First-principles data

1. GeSn2SSe2 (P3m1): PET-OMAD-S (machine-learned potential) ΔH_f -0.37 eV atom⁻¹
2. In2Sr4PN (Amm2): r2SCAN+D3(BJ) ΔH_f -0.73 eV atom⁻¹
3. InCsI4 (Cmmm): PET-MAD-S 1.6 (machine-learned potential) ΔH_f -1.10 eV atom⁻¹
4. TiNbVN3 (C2/c): MACE-MPA-0 (machine-learned potential) ΔH_f -1.25 eV atom⁻¹
5. HfTiN2 (P-6m2): DFT (PBE) ΔH_f -1.64 eV atom⁻¹
6. WSnS4 (P-3m1): PET-OMat-S (machine-learned potential) (remark: doubtful: it includes the strain energy of another functional's geometry) ΔH_f -0.34 eV atom⁻¹
7. NbN (Fm-3m): revPBE (remark: doubtful: it includes the strain energy of another functional's geometry) ΔH_f -0.83 eV atom⁻¹ [experimental value: NbN (phase not stated): formation enthalpy = -59 kcal/mol (298 K)]
8. Ca3Ga (Fm-3m): revTPSS ΔH_f -0.10 eV atom⁻¹
9. Zr2TiN3 (Immm): DFT (PBEsol) ΔH_f -1.91 eV atom⁻¹
10. GaFeTb3S7 (P63): DFT (PBE) ΔH_f -1.76 eV atom⁻¹
11. Ir2N (P63/mmc): LAK (remark: doubtful: it includes the strain energy of another functional's geometry) ΔH_f 1.01 eV atom⁻¹
12. V4Ni3P8 (P-4m2): DFT (PBE) ΔH_f -0.49 eV atom⁻¹
13. AgSc2KO4 (C2/m): DFT (LDA) (remark: doubtful: it includes the strain energy of another functional's geometry) ΔH_f -2.76 eV atom⁻¹
14. NbTiSr2O6 (P4/mmm): PW91 (remark: doubtful: it includes the strain energy of another functional's geometry) ΔH_f -3.12 eV atom⁻¹
15. HfSnS2Se2 (Pm): PBE+D3(BJ) ΔH_f -0.92 eV atom⁻¹
16. MoWC (P3m1): revPBE (remark: doubtful: it includes the strain energy of another functional's geometry) ΔH_f -0.06 eV atom⁻¹
17. MgZnO2 (R-3m): DFT (PBE) (remark: doubtful: it includes the strain energy of another functional's geometry) ΔH_f -1.96 eV atom⁻¹
18. Al2PSb (P4/mmm): DFT (r2SCAN) ΔH_f 0.01 eV atom⁻¹
19. LaMg4NaAs4 (P2/m): PBEsol+D3(BJ) (remark: doubtful: it includes the strain energy of another functional's geometry) ΔH_f -0.81 eV atom⁻¹
20. Hg5SeTe4 (I4/mmm): DFT (r2SCAN) ΔH_f -0.05 eV atom⁻¹
21. Zn2Hg3BeSe6 (Cm): DFT (PBEsol) ΔH_f -0.40 eV atom⁻¹
22. TaW3 (P2/m): DFT (PBEsol) ΔH_f -0.08 eV atom⁻¹
23. AgHoSe2 (I41/amd): MACE-MPA-0 (machine-learned potential) ΔH_f -1.19 eV atom⁻¹
24. TaW3S6Se2 (Imm2): r2SCAN+rVV10 (remark: doubtful: it includes the strain energy of another functional's geometry) ΔH_f -0.94 eV atom⁻¹